First-principles data

Na3Pt4Ge4 in I-43m, #217, r²SCAN geometry | LAK | average Fermi velocity 6.79 ×10⁵ m/s
ScPd2Ga in Fm-3m, #225, r²SCAN geometry | r²SCAN (remark: the lattice has imaginary phonons at 295 K in one or more functionals) | average Fermi velocity 6.87 ×10⁵ m/s
C15 TaBe2, r²SCAN geometry | r²SCAN | average Fermi velocity 4.02 ×10⁵ m/s
polarite (PdBi), r²SCAN geometry, b < a < c setting | GGA-PBEsol | average Fermi velocity 6.97 ×10⁵ m/s
Ni2SnP in Pnma, #62, crystal structure from r²SCAN, cell edges b, c, a in order of increasing length | r2SCAN + spin-orbit coupling | average Fermi velocity 6.25 ×10⁵ m/s
Cr3Si-type Mo3Os, r²SCAN geometry | HSE | average Fermi velocity 4.75 ×10⁵ m/s
Y5Pt3 in P63/mcm, #193, r²SCAN geometry | LAK | average Fermi velocity 2.64 ×10⁵ m/s
BaNi12B6 in R-3m, #166, r²SCAN geometry | LAK | average Fermi velocity 2.82 ×10⁵ m/s
L21 ScAg2In, r²SCAN geometry | r²SCAN | average Fermi velocity 6.81 ×10⁵ m/s
CaCd2 in Imma, #74, structure optimized with r2SCAN, axes chosen so that c > b > a | LAK | average Fermi velocity 7.28 ×10⁵ m/s
Pd5HgAs in P4/mmm, #123, r²SCAN geometry | GGA-PBEsol | average Fermi velocity 6.69 ×10⁵ m/s
ZrGa2 in Cmmm, #65, relaxed using the r2SCAN functional, a the shortest axis and b the longest | r2SCAN + spin-orbit coupling | average Fermi velocity 6.54 ×10⁵ m/s
AuGa in Pnma, r2SCAN structure, axes b < a < c | LAK | average Fermi velocity 11.5 ×10⁵ m/s
HfMoGe in Pnma, #62, r²SCAN geometry, b < a < c setting | GGA-PBEsol | average Fermi velocity 4.02 ×10⁵ m/s
CaCu2Sn2 in C2/m, r2SCAN structure, axes b < c < a | HSE | average Fermi velocity 9.66 ×10⁵ m/s
La5Ru2 in C2/c, #15, crystal structure from r²SCAN, cell edges b, c, a in order of increasing length | r²SCAN | average Fermi velocity 2.33 ×10⁵ m/s
Nb5GaSn2 in I4/mcm, r2SCAN structure | HSE | average Fermi velocity 4.44 ×10⁵ m/s
A15 V3Ir in Pm-3n, r2SCAN structure | r²SCAN | average Fermi velocity 4.46 ×10⁵ m/s
β-NbPd3, DFT-r2SCAN optimised structure, c0 < a0 < b0 | GGA-PBEsol | average Fermi velocity 3.74 ×10⁵ m/s
BaNb4O6 in P4/mmm, #123, r²SCAN geometry | GGA-PBEsol | average Fermi velocity 5.07 ×10⁵ m/s
cubic Laves phase HfW2, r²SCAN geometry | r²SCAN | average Fermi velocity 7.03 ×10⁵ m/s
cubic Al3Zr, r²SCAN geometry | r2SCAN + spin-orbit coupling | average Fermi velocity 9.18 ×10⁵ m/s
IrPdB in Fdd2, r2SCAN structure, axes c < a < b | LAK | average Fermi velocity 3.84 ×10⁵ m/s
NiCuSb2 in P-3m1, #164, r²SCAN geometry | r2SCAN + spin-orbit coupling | average Fermi velocity 8.97 ×10⁵ m/s